Calculated properties

| Crystal | Space group | Case | Method | Remark | Result |
|---|---|---|---|---|---|
| trigonal Mg$_{3}$AsP | #164 | periodic 2/2 multilayer | MACE-MPA-0 (machine-learned potential) | - | E$_{f}$ -0.6 eV/atom |
| tetragonal Hf$_{2}$CN | #123 | periodic 1/1 multilayer | PET-OMat-S (machine-learned potential) | - | volume per atom 12 Å^3/atom |
| NiClBr | - | 2D form, 2L, parallel, top-layer Cl over bottom-layer Ni | DFT-LDA | doubtful | valence band maximum below the vacuum level 5.3 eV |
| IrPtCo2Si4 | Pm | 1 + 1 superlattice | WC | - | density of states within about 0.4 eV of the Fermi energy 0.349 states/eV per atom |
| LiCuTa2O6 (lithium copper tantalum oxide) | R-3 | 2/2 superlattice | GGA-PBEsol | - | Θ$_{D}$ (elastic) 455.6 K |
| monoclinic In$_{2}$Al$_{2}$AsP$_{2}$Sb | #6 | - | PET-MAD-S 1.6 (machine-learned potential) | - | E$_{f}$ -0.4 eV/atom |
| trigonal Hf$_{2}$TiCrN$_{4}$ | #164 | periodic 1/1 multilayer | PET-OMat-S (machine-learned potential) | - | volume per atom 11 Å^3/atom |
| hexagonal HCaOCl | #186 | - | r2SCAN+D3(BJ) | - | harmonic average of the effective mass of holes over crystal directions 1.474 m₀ |
| tetragonal NaAgO | #111 | periodic 2/2 multilayer | r2SCAN meta-GGA | - | E$_{f}$ -0.7 eV/atom |
| VSSe | - | sheet, two layers, turned 180°, Se over V | LDA (VWN) | - | calculated energy gap 0.0 eV |
| tetragonal TiCrN$_{2}$ | #129 | periodic 2/2 multilayer | GGA-PBEsol | not the ground state | density 5.970 g/cm^3; mean nearest-neighbour distance 2.031 Å; cell length a 2.937 Å; unit cell dimension c 8.248 Å; mean Ti–neighbor distance (6 nearest neighbors) 2.085 Å; mean Cr–neighbor distance (6 nearest neighbors) 2.061 Å |
| trigonal GaInNAs | #156 | - | PET-OMat-S (machine-learned potential) | - | shear modulus (VRH average) 13.80 GPa; Young's modulus (Voigt–Reuss–Hill average) 38.73 GPa; single-crystal elastic constant C11 68.10 GPa; single-crystal elastic constant C12 59.28 GPa; single-crystal elastic constant C13 57.98 GPa; single-crystal elastic constant C33 151.0 GPa |
| molybdenum ditelluride (MoTe$_{2}$) | - | 2D form | DFT-LDA | - | valence band maximum below the vacuum level 5.1 eV |
| Cu2In5Sn | P4mm | - | BLYP | - | volume per atom 26 Å^3/atom |
| In3AlN2Sb2 | Pmm2 | - | GGA-PBEsol | - | E$_{f}$ 0.0 eV/atom |
| ZrSnS2Se2 | P2221 | 2 + 2 superlattice | GGA-PBE | - | harmonic average of the effective mass of holes over crystal directions 1.524 m₀ |
| Al2PbGeI2 | - | sheet, two layers, parallel, I over Al | PBE+D3(BJ) | - | cell length a 3.999 Å; mean nearest-neighbour distance 2.828 Å; thickness between the outermost atoms 20.66 Å; centre-to-centre interlayer spacing 12.02 Å |
| HfSnGeSiO8 | Cmm2 | 1 + 1 superlattice | r2SCAN meta-GGA | - | volume per atom 10 Å^3/atom |
| orthorhombic Fe$_{2}$CoAg | #47 | - | r2SCAN meta-GGA | - | density of states within about 0.4 eV of the Fermi energy 0.634 states/eV per atom; spin polarisation near the Fermi level -57.55 %; maximum site-projected spin moment 2.973 μB |
| orthorhombic TaNb$_{3}$C$_{4}$ | #25 | - | MACE-MPA-0 (machine-learned potential) | - | bulk modulus 348 GPa |
| LuAuGe | P63mc | - | optB88-vdW | - | density of states within about 0.4 eV of the Fermi energy 0.161 states/eV per atom |
| tetragonal Li$_{2}$Cu$_{2}$TiS$_{4}$ | #121 | periodic 1/1 multilayer | PET-OMAD-S (machine-learned potential) | - | E$_{f}$ -0.9 eV/atom |
| GaCBr | - | 2D form | PBE+D3(BJ) | doubtful | density of states within about 0.2 eV of the Fermi energy 0.135 states/eV per atom |
| tantalum disulfide (TaS$_{2}$) | - | 2D form | rev-vdW-DF2 | - | work function 5.3 eV |
| tetragonal Ti$_{2}$CoCu | #129 | - | MS2 | - | magnetization M 0.3 Bohr magnetons per atom |
| tetragonal Hg$_{2}$SSe | #115 | - | DFT-LDA | - | calculated energy gap 0.0 eV |
| rhombohedral PbSnSTe | #160 | - | GGA-PBE | - | E$_{f}$ -0.4 eV/atom |
| BiSbSeTe$_{2}$ | - | 2D form, 2L, parallel, top-layer Te over bottom-layer Sb | r2SCAN+rVV10 | - | calculated min. direct gap 0.724 eV |
| orthorhombic YNiIr | #28 | periodic 2/2 multilayer | GGA-PBEsol | - | volume per atom 16 Å^3/atom |
| tetragonal Li$_{2}$InSb | #123 | - | PBE+D3 | - | density of states within about 0.4 eV of the Fermi energy 0.297 states/eV per atom |
| Ti2Mo2CN3 | P3m1 | - | GGA-PBEsol | doubtful | magnetization M 0.1 Bohr magnetons per atom |
| trigonal Pd$_{3}$CoSe$_{2}$Te$_{2}$ | #156 | - | PET-OMat-S (machine-learned potential) | - | volume per atom 19 Å^3/atom |